Simulation summary

Formula, Symmetry, Method, Formation energy from the elements [eV per atom]
NaCu2, "Fd-3m, cubic", MS-PBEl, 0.15